Calculated properties

formula  symmetry  case  method  remark  result
NiCu7  Cmmm  -  TPSS  doubtful: it includes the strain energy of another functional's geometry  formation energy 0.01 eV per atom
NiTi austenite  -  -  GGA-PBEsol  -  near-Fermi-level density of states (DOS, window half-width ≈ 0.2 eV) 1.367 states/eV per atom; mean Fermi velocity ⟨v_F⟩ 3.460 10⁵ m/s
ordered MoS1.75Se0.25  Pm  -4.5% equibiaxial strain in (001)  PET-MAD-S 1.6+D3(BJ) (machine-learned potential)  -  strain-induced change in total energy 65.51 meV atom⁻¹; average in-plane normal stress (+ tensile, − compressive) -13.44 GPa
AlB2-type TaB2  P6/mmm  -  LAK  -  lowest ω_opt(Γ) (< 0 if imaginary) 402.4 1/cm
SrMn2O5  C2  -  PBE+U  -  a-axis length 16.45 Å; unit cell dimension b 3.863 Å; lattice parameter c 9.130 Å; angle between the a and c axes of the conventional cell 103.3 degrees
Ta2WMo3C6  Cm  +4.5% uniaxial strain along [001], other dimensions held  GGA-PBEsol  -  near-Fermi-level density of states (DOS, window half-width ≈ 0.4 eV) 0.441 states/eV per atom
La2NiZnO6  R-3  -  GGA-PBE  -  calculated VBM–CBM gap 1.02 eV
Ga2AlSb3  Cc  -  r2SCAN meta-GGA  -  formation energy -0.24 eV per atom
Sb2RuFeO6  R3  -  vdW-DF-C09  -  magnetic moment 0.38 Bohr magnetons per atom
η-Cu2In  -  -  GGA-PBE  doubtful  crystallographic density D_x 8.712 g/cc
CaMgF4  Cmc21  pressure: 8 GPa  GGA-PBE  -  a-axis length 3.792 Å; unit cell dimension b 14.02 Å; lattice parameter c 5.287 Å; crystallographic density D_x 3.317 g/cc; average nearest-neighbor distance ⟨d_NN⟩ 1.986 Å; distance from magnesium to the closest atom in its first coordination shell 1.902 Å
BaMg2Bi2  P-3m1  -1.2% [0001] uniaxial strain  DFT-LDA  -  strain-induced change in total energy 0.818 meV atom⁻¹; uniaxial stress σ (positive in tension) -0.646 GPa